Simulation summary

Task: estimate the MACE-MPA-0 (machine-learned potential) result for Sc6ZrTi in Pmm2, No. 25 (remark: without LO-TO splitting).
Answer: highest optical phonon frequency at Γ 205 cm⁻¹

Q: What does PET-MAD-S 1.6 (machine-learned potential) give for Sc4ZrN5 in I4/m, No. 87 (-0.5% biaxial strain in the (100) plane)?
A: The strain energy is 0.921 meV atom⁻¹ and the mean in-plane normal stress in the tension-positive convention is -2.557 GPa.

Task: estimate the PBEsol+SOC result for ErIrSi3 in I4mm, No. 107.
Answer: magnetic moment per atom 0.48 Bohr magnetons per atom

Task: estimate the GW (G0W0 from r2SCAN) result for AlGaNb2O8 in Cm, No. 8.
Answer: calculated E_g 5.49 eV

Task: estimate the GAM result for LiCuAg3Zn4 in Imm2, No. 44 (+1.5% biaxial strain in the (010) plane, other dimensions held).
Answer: density of states N(E) averaged over approximately E_F ± 0.2 eV 0.281 states/eV per atom, strain energy 3.133 meV atom⁻¹ and mean in-plane normal stress in the tension-positive convention 2.308 GPa

Task: estimate the LDA result for Ca5Ga4Sn in P4/mmm.
Answer: calculated E_g 0.00 eV

Q: What does r²SCAN give for Ba2InP2 in Cmc21 (+1% biaxial strain in the (001) plane)?
A: The atomic volume is 32.8 Å^3/atom.

Q: What does HSE give for NbMo4Co in F-43m, No. 216 (on the lattice of NbFe4Co)?
A: The density of states N(E) averaged over approximately E_F ± 0.2 eV is 0.713 states/eV per atom.

Task: estimate the r2SCAN+rVV10 result for RuMo3 in P21/m.
Answer: density of states N(E) averaged over approximately E_F ± 0.2 eV 0.854 states/eV per atom

Q: What does BLYP give for InAs in P63/mmc?
A: The density of states N(E) averaged over approximately E_F ± 0.2 eV is 0.548 states/eV per atom and the mean Fermi speed is 6.374 10⁵ m/s.

Q: What does HSE give for NiCo3Ge3Si in R3, No. 146?
A: The density of states N(E) averaged over approximately E_F ± 0.2 eV is 0.289 states/eV per atom.

Q: What does r²SCAN give for Nb2SeS in Cm (+2% biaxial strain in the (001) plane)?
A: The lattice parameter a is 6.861 Å, the b-axis length is 6.943 Å, the lattice parameter c is 12.05 Å, the ρ is 7.164 g/cm³, the nearest-neighbor distance averaged over all atoms is 2.564 Å and the shortest bond length from Se to its first coordination sphere is 2.578 Å.

Task: estimate the GGA-PBEsol result for MnFeCo3Pt3 in P4mm, No. 99.
Answer: magnetic moment per atom 1.41 Bohr magnetons per atom

Q: What does HSE give for Np2Te5 in P42/nmc (+1.5% uniaxial strain along [110])?
A: The magnetic moment per atom is 0.99 Bohr magnetons per atom.

Q: What does r2SCAN+rVV10 give for TiMoReS6 in P3m1, No. 156 (at 4 GPa)?
A: The magnetic moment per atom is 0.08 Bohr magnetons per atom.

Task: estimate the HSE result for GaSiO3 in P-31m, No. 162 (+1.5% shear strain between [1-100] and [0001]).
Answer: nearest-neighbor distance averaged over all atoms 1.799 Å, shortest bond length from Si to its first coordination sphere 1.771 Å and longest Si–neighbour distance in the first coordination sphere 1.774 Å